First-principles data

r²SCAN gives a rutile-type TaO<sub>2</sub>(100) slab an electron work function of 4.4 eV.
r²SCAN predicts that the (111) surface of Hf2NbAl (space group Cmcm) has an electron work function of 3.7 eV.
r²SCAN predicts that a MoSi2-type Ti<sub>2</sub>Pd(001) slab (space group I4/mmm) has an electron work function of 4.2 eV.
DFT-LDA gives a hexagonal NbSi<sub>2</sub>(10-12) slab an electron work function of 5.0 eV. Experimentally, NbSi2 (P6222) has a work function of 4.34 eV.
r²SCAN gives an orthorhombic perovskite CaRuO<sub>3</sub>(201) slab an electron work function of 3.8 eV.
r²SCAN gives the (013) face of Tc-Fe compound TcFe<sub>4</sub> (space group Fmmm) an electron work function of 4.1 eV.
r²SCAN gives the (101) face of titanium niobium silicide (Ti<sub>2</sub>NbSi) (space group P4<sub>2</sub>/n) an electron work function of 3.9 eV.
r²SCAN gives the (211) surface of Ti6IrZn (space group Pm-3) an electron work function of 3.6 eV.
r²SCAN predicts that the (301) face of scandium platinum silicide (ScPtSi<sub>2</sub>) (space group Pnma) has an electron work function of 4.3 eV.
r²SCAN gives the (3-2-12) face of Mn-Co compound Mn<sub>4</sub>Co<sub>3</sub> (space group R-3) an electron work function of 4.5 eV.
r²SCAN gives the (115) surface of Fe4Pd (space group Fmmm) an electron work function of 4.7 eV.
r²SCAN predicts that the (001) face of Fe-Ir compound Fe<sub>3</sub>Ir<sub>2</sub> (space group C2/m) has an electron work function of 4.3 eV.
r2SCAN+rVV10 predicts that a CsCl-type YCu(211) slab has an electron work function of 3.2 eV.
r²SCAN predicts that the (0001) face of titanium vanadium carbide (Ti<sub>2</sub>VC<sub>2</sub>) (space group R-3m) has an electron work function of 4.6 eV.
r²SCAN gives the (010) face of La-Ir-Ga compound La<sub>2</sub>Ir<sub>2</sub>Ga (space group Cmce) an electron work function of 2.2 eV.
r²SCAN gives the (112) face of tungsten boride (W<sub>2</sub>B) (space group I4/mcm) an electron work function of 4.2 eV.
r²SCAN gives the (212) face of Ti-Ga-Al compound TiGaAl<sub>2</sub> (space group P4/mmm) an electron work function of 4.2 eV.
r²SCAN gives the (11-20) face of zirconium oxide (Zr<sub>3</sub>O) (space group R-3c) an electron work function of 3.6 eV.
r²SCAN gives a C14 ZrOs<sub>2</sub>(10-12) slab an electron work function of 4.1 eV.
r2SCAN+rVV10 predicts that the (131) face of scandium telluride (Sc<sub>3</sub>Te) (space group Cmcm) has an electron work function of 3.4 eV.
r²SCAN gives the (10-13) face of Mn-Fe-Al compound Mn<sub>2</sub>Fe<sub>3</sub>Al<sub>4</sub> (space group P-3m1) an electron work function of 4.6 eV.
r²SCAN predicts that the (111) face of titanium gallium germanide (TiGaGe) (space group Cmcm) has an electron work function of 4.2 eV.
r²SCAN predicts that the (001) face of Pu-Tl compound Pu<sub>2</sub>Tl<sub>3</sub> (space group I4/mmm) has an electron work function of 3.8 eV.
RPBE predicts that the (213) surface of PdAu3 (space group I4/mmm) has an electron work function of 5.0 eV.